Task: estimate the DFT (r2SCAN) result for platinum-site iridium (IrPt) in B20 PtAl (1 of 16 replaced).
Answer: substitution energy 0.7 eV

Task: estimate the DFT (r2SCAN) result for a neutral H interstitial in MoNiB2 in P21/m (32-atom cell).
Answer: maximum host-atom displacement 0.069 Å